Simulation summary

Crystal; Symmetry; System; Functional; Result
cubic SrTiO3; Pm-3m; +2% uniaxial strain along [110]; PET-OMat-S+D3(BJ) (machine-learned potential); "E(ε) − E(0) 4.062 meV per atom; applied uniaxial stress (σ > 0 for tension) 5.369 GPa"
CaH₄ZnO₄; -; 2D sheet, -0.5% in-plane biaxial strain; rev-vdW-DF2; "E(ε) − E(0) 0.224 meV per atom; mean in-plane stress (σxx + σyy)/2 (negative in compression) -0.361 N/m"